Calculated properties

Ca₃Mn₂N₄ [No. 12], FM / DFT-PBEsol / calculated Eg 0.00 eV
SrZrTeO₆ [No. 149] / DFT-r2SCAN / average electron effective mass 0.58 m_e
HfGeO₄ [No. 88] / r2SCAN0 / E_onset (α = 10 μm⁻¹) 7.746 eV / R(589 nm) 9.863 % / refractive index at 589 nm 1.916 / extinction coefficient at 589 nm 0.000 / refractive index at 193 nm 2.166 / extinction coefficient at 193 nm 0.000
GdOH [No. 166] / PBEsol+SOC / magnetic moment per atom 2.32 μB/atom
BaHSI [No. 186] / DFT-r2SCAN / incompressibility 19 GPa
HgF [No. 186] / r2SCAN+D3(BJ) / DOS near EF (about ±0.2 eV) 0.265 states/eV per atom / average Fermi velocity 7.232 10⁵ m/s / relative energy vs. the I4/mmm polymorph 350.0 meV atom⁻¹
LiCa₂AgCl₆ [No. 146], +2% equibiaxial strain in (0001), other strain components zero / DFT-HSE06 / calculated Eg 5.23 eV
LaBaO2Br [I4mm], on the lattice of LaPbO2Br / DFT-r2SCAN / average nearest-neighbour interatomic distance 2.589 angstrom / average nearest-neighbor distance at the 4-coordinate Ba site 2.514 angstrom
V₄Rh₄As₃P [No. 6] / PET-OMat-S (machine-learned potential) / incompressibility 169 GPa
LiMgAsO4 [I-4] / DFT-PBEsol / C33 61.04 GPa / C44 30.86 GPa / Poisson's ratio (Voigt–Reuss–Hill average) 0.329 / aggregate compressional wave velocity VP 5.124 km/s / polycrystalline transverse sound velocity 2.588 km/s / Debye temperature from elastic constants 365.8 K
InAl₅P₆ [No. 21], biaxially strained by -1.5% in the (001) plane / DFT (LDA) / directional harmonic mean hole mass ⟨1/mh*⟩⁻¹ 0.329 m_e
Mg₂LaTaO₆ [No. 148], at a pressure of 10 GPa / DD-RSH-CAM / E_onset (α = 10 μm⁻¹) 7.356 eV / R(589 nm) 9.309 % / refractive index at 589 nm 1.878 / extinction coefficient at 589 nm 0.000 / refractive index at 193 nm 2.252 / extinction coefficient at 193 nm 0.000